Simulation summary

formula & case & theory & remark & log10 of the equilibrium site occupancy (fraction of sites) by the intact molecule at 250 °C, neglecting reactions \\
\hline
a-Si$_{3}$N$_{4}$ with an areal density of 4.3 per nm² for NH$_{2}$ and 4.3 per nm² for NH & (cyclopentadienyl)tris(dimethylamido)hafnium adsorbed on a full inhibitor layer of butylamine (bound by BuNH2 → C4H11N*; 1.7 per nm²), less one molecule per cell,, surface cell area 1.16 nm², p = 10 Pa & transition-state theory on optB88-vdW//r²SCAN+rVV10 & not checked against measurements; one patch of a glass that a learned potential made; the slab has a lower form; with estimated vibrations & -2.1 \\